FeRhAu2 (P4mm) by DFT (r2SCAN) -> volume magnetization μ_0M 0.78 T, spin polarization P at the Fermi energy -35 %
IrIn2 (Fddd) by DFT (r2SCAN) -> average Bader charge of Ir -1.08 e, average Bader charge of In 0.54 e
Sr3AlHO4 (I4/mcm) by DFT (r2SCAN) -> r2SCAN band gap without spin-orbit coupling 5.20 eV
La5O4F7 (C2) by DFT (r2SCAN) -> minimum La–O interatomic distance 2.34 angstrom, minimum La–F interatomic distance 2.43 angstrom